Within DFT-PBE, a neutral Ni-on-Al antisite in NiCuAl2 (P4/mmm) (32-atom cell) is found to have a density of states within about 0.4 eV of the Fermi energy of 0.324 states/eV per atom.

MnP-type PdGe (010) (8.9 Å film) was studied in DFT-r2SCAN, where its density of states within about 0.4 eV of the Fermi energy equals 0.412 states/eV per atom.

Within DFT-PBE, Pt substituting for Ni in NiAl (R-3m) (under +1.6% of biaxial strain in the (0001) plane ({111} on the underlying cubic axes), 1 in 16) is found to have a density of states within about 0.4 eV of the Fermi energy of 0.490 states/eV per atom.

Within DFT-PBE, Ta2NbWCo12 (I4/mmm) is found to have a density of states within about 0.4 eV of the Fermi energy of 0.938 states/eV per atom.

Within DFT (LDA), ReSSe (R3m) is found to have a density of states within about 0.4 eV of the Fermi energy of 0.651 states/eV per atom.

Within DFT-PBE, Pt5SbSi (P4/mmm) is found to have a density of states within about 0.4 eV of the Fermi energy of 0.407 states/eV per atom.

Substitutional N on the C site (site 4 of 5) in Al4HfZrC5 (R3m) (1 in 15) was studied in DFT-PBEsol, where its density of states within about 0.4 eV of the Fermi energy equals 0.108 states/eV per atom.

Substitutional In on the Sn site (4-fold site) in Sn2Si4C5Ge (Pm) (1 in 4) was studied in DFT-PBEsol, where its density of states within about 0.4 eV of the Fermi energy equals 0.103 states/eV per atom.

Within PBEsol+D3(BJ), ordered Ge1.5Si3.5C (Cm) is found to have a density of states within about 0.4 eV of the Fermi energy of 0.080 states/eV per atom.

Within LAK, 211 MAX phase Nb2AlC is found to have a density of states within about 0.4 eV of the Fermi energy of 0.328 states/eV per atom.

A neutral C vacancy in Nb2CN (P-3m1) (under +2% of biaxial strain in the (0001) plane, 36-atom cell) was studied in DFT-PBEsol, where its density of states within about 0.4 eV of the Fermi energy equals 0.439 states/eV per atom.

Pt3AuAg (P-1) was studied in DFT-PBE, where its density of states within about 0.4 eV of the Fermi energy equals 0.860 states/eV per atom.